Within HSE06, a H-for-O substitution in WRb$_{3}$O$_{3}$F$_{3}$ (R3) (1 in 9) (remark: doubtful: two programs disagree under PBEsol) is found to have a largest atomic spin magnetic moment of 0.409 μ_B.
A neutral Ni vacancy (next to 2 Ca and 10 Ni) in Ni$_{8}$Ca (I4/mmm) (27-atom cell) was studied in HSE03, where its total spin moment m$_{s}$ of the cell equals 16.84 μ_B and its largest atomic spin magnetic moment equals 0.949 μ_B.
Sn$_{2}$IrMn$_{2}$Sc$_{3}$Ge (Pm) was studied in PET-OMat-S (machine-learned potential), where its polycrystalline transverse sound velocity equals 2.471 km s⁻¹ and its Debye temperature from elastic constants equals 307.8 K.
CsHSe(100) (P2$_{1}$/m) (9.5 Å film) was studied in GW (G0W0 from r²SCAN) (remark: doubtful), where its calculated minimum vertical band gap equals 5.403 eV.
A neutral Mg vacancy in MgY3Ag4 (P4/mmm) (32-atom cell) was studied in HSE12, where its near-Fermi-level density of states (DOS, window half-width ≈ 0.4 eV) equals 0.564 states/eV per atom.
Within r²SCAN, a Ge-for-P substitution in ordered CdSiP$_{0.5}$As$_{1.5}$ (C2) (1 in 4) is found to have a total spin moment m$_{s}$ of the cell of 1 μ_B and a largest atomic spin magnetic moment of 0.205 μ_B.
Within WC, ZrAl$_{2}$PbO$_{6}$(11$\bar{2}$0) (P$\bar{3}$m1) (5.2 Å film) is found to have an electron affinity χ of 3.12 eV.
Within HSE06, ordered In$_{0.2}$Ga$_{0.6}$Al$_{0.2}$P (Cm) is found to have a heat of formation of -0.51 eV/atom.
A 2D form of CrLiBr$_{4}$ (P2/m) (3 layers) was studied in vdW-DF-C09, where its ionization potential equals 5.98 eV.
Within r²SCAN, the (110) surface of Sc5Ag4Al (P4/mmm) (7.2 Å film) is found to have a near-Fermi-level density of states (DOS, window half-width ≈ 0.2 eV) of 1.005 states/eV per atom.
WVNb$_{2}$C$_{3}$(11$\bar{2}$0) (R3m) (4.6 Å film) was studied in PBEsol, where its near-Fermi-level density of states (DOS, window half-width ≈ 0.2 eV) equals 0.777 states/eV per atom.
Sn substituting for Zr in Hf3Zr2C2N3 (C2/m) (1 in 6) was studied in HSE06, where its near-Fermi-level density of states (DOS, window half-width ≈ 0.4 eV) equals 0.197 states/eV per atom.
Within HSE06, a neutral Be vacancy (10-fold site) in Hf$_{2}$Be$_{17}$ (R$\bar{3}$m) (38-atom cell) is found to have a near-Fermi-level density of states (DOS, window half-width ≈ 0.4 eV) of 0.151 states/eV per atom.
Within r²SCAN+SOC, Cu substituting for Au (next to 11 Au and 1 Ti) in TiAu8 (I4/mmm) (1 in 24) (remark: doubtful: it includes the strain energy of another functional's geometry) is found to have a ΔE$_{sub}$ of 0.02 eV.
Within TM, Ga$_{2}$CuPd$_{3}$(110) (P4/mmm) (4.4 Å film) is found to have a near-Fermi-level density of states (DOS, window half-width ≈ 0.2 eV) of 0.440 states/eV per atom.
Within PBEsol, Ga substituting for Zn in Ir3Zn2 (R-3m) (1 in 14) is found to have a near-Fermi-level density of states (DOS, window half-width ≈ 0.4 eV) of 0.673 states/eV per atom.